First-principles data

ScInAl2O6 in P-3m1 by PBEsol => electron effective mass m* 0.43 m0
zinc-blende BeS in F-43m, +1.5% biaxial strain in the (111) plane, other dimensions held by mBJ => electron effective mass m* 0.41 m0
InAsS₃Se in P1 by r2SCAN => electron effective mass m* 0.84 m0
La₂FeAlO₆ in C2/m, +3% isotropic strain within the (001) plane by r2SCAN (remark: doubtful) => electron effective mass m* 2.58 m0
BSe in R3̄m, under 3 GPa by r2SCAN+D4 => electron effective mass m* 0.32 m0
Ag₂CdGeSSe₃ in P1 by r2SCAN => electron effective mass m* 0.08 m0
C2N2O6S2 in C2/c by HSE06+D3(BJ) (remark: doubtful) => electron effective mass m* 5.10 m0
GaPO₄ in C2/m, at the lattice parameters of GaVO₄ by r2SCAN => electron effective mass m* 0.29 m0